| crystal | system | method | remark | ¹¹⁵In C_Q [MHz] |
|---|---|---|---|---|
| amorphous In-Ga oxide (In:Ga = 2:1) | In atom (bonded to 6 O at 2.11 to 2.36 Å), defect-free, quenched sample 7 | LAK on r2SCAN geometries | such values missed their lab check, which had only other elements; a learned potential made the glass | 233 |
| indium zinc oxide (amorphous, 2 In per 1 Zn) | In atom (bonded to 6 O; 3.67 Å from the defect) at an O vacancy (charge +2; the missing O was bonded to 2 In and 2 Zn; nearest metals Zn at 2.1 Å, In at 2.4 Å, Zn at 2.5 Å, In at 2.7 Å and In at 3.2 Å) | LAK on r2SCAN geometries | such values missed their lab check, which had only other elements; a learned potential made the glass | 108 |
| indium zinc oxide (amorphous, 5 In per 1 Zn) | In atom (bonded to 6 O at 2.16 to 2.27 Å), quenched, defect-free, sample ID 3 | LAK on r2SCAN geometries | such values missed their lab check, which had only other elements; a learned potential made the glass | 116 |